First-principles data

compound, symmetry, case, functional, remark, theoretical band gap [eV]
Cu2Sb2O2SSe, P4mm, -, WC, doubtful: the gap is so narrow that the bands may be crossed or inverted, 0.06
GaInSc₂O₆, R3, uniaxial [11-20] strain of +0.75%, HSE, -, 4.86
CoAuO₂, P6₃/mmc, uniaxial [0001] strain of -1.5%, HSE, -, 1.39
Pd₂Co₃, P4/mmm, constrained to the Co₃Ni₂ lattice, HSE, -, 0.00
MnCu₂SiS₃Se, Cm, -, HSE, -, 2.48
SrC₂, C2/m, -, DD-PBE0, -, 4.67
IrRu7, Fm-3m, -, LDA, -, 0.00
GaCd₂LiS₄, I-4, -, MGGAC, -, 3.11
ordered Si₀.₃₇₅Ge₀.₆₂₅, R3m, "biaxial ε∥ = +3%, (0001) plane", GW (G₀W₀@r2SCAN), -, 0.57
Ir₃Se₂Te₄, C2/m, uniaxial [100] strain of +1.5%, HSE, -, 0.00
C18H8N4O2, C2/m, +1% uniaxial strain along [100], r2SCAN+D3(BJ), -, 1.70
InAg₂SbSe₄, Cccm, -, GGA-PBEsol, -, 0.00